First-principles data

monoclinic ZrO2 in P21/c, N on O's site next to Nb on Zr's site, charge +1, spin 1/2, on the O site with 3 Zr at a mean 2.09 Å, about C1 symmetry, nucleus: Zr with 6 O at 2.03 to 2.27 Å and 1 N at 2.25 Å, 2.25 Å from the atom with the most spin
functional: HSE
remark: hardly checked against measurements for such a metal; this charge is never the stable one; the isotropic part lacks core polarization
⁹¹Zr anisotropic hyperfine coupling constant b (A∥ = a + 2b): 0.49 MHz

ordered Hf0.5Zr0.5O2 in Pc, C(O)-Y(Zr) complex, polar orthorhombic phase, Hf and Zr in alternate (001) planes, charge 0, spin 1/2, on the O site with 2 Hf and 1 Zr at a mean 2.11 Å, about C1 symmetry, nucleus: Zr with 7 O at 2.00 to 2.27 Å and 1 C at 2.73 Å, 2.73 Å from the atom with the most spin
functional: r2SCAN on HSE06 geometries
remark: this charge is never the stable one; the isotropic part lacks core polarization; in a test radical the isotropic part was over 25% off the all-electron value
⁹¹Zr anisotropic hyperfine coupling constant b (A∥ = a + 2b): -0.96 MHz